First-principles data

Calculations on neutral Zn_Hf in Hf1 Zn2 Zr1 (space group P4/mmm) (32-atom simulation cell, with respect to the elemental phases) with SevenNet-0+D3(BJ) (machine-learned potential) yield a formation energy of 0.48 eV. Calculations on neutral V_Ni (next to 6 Ag and 6 Ni) in Ag2 Ni7 (space group P3̄1m) (Ni-rich case, periodic cell with 27 atoms) with DFT (LDA) (remark: doubtful: it includes the strain energy of another functional's geometry) yield a formation energy of 1.03 eV. With r2SCAN+rVV10, we obtain for neutral Oᵢ in Pb6 S2 Se1 Te3 (space group C2) (36-atom simulation cell, with respect to the elemental phases) (remark: doubtful: it includes the strain energy of another functional's geometry) a formation energy of 0.23 eV. Calculations on neutral V_F (site 5 of 5) in F5 Pd2 (space group P1̄) (F-rich case, periodic cell with 28 atoms) with DFT (r2SCAN) yield a formation energy of 2.87 eV.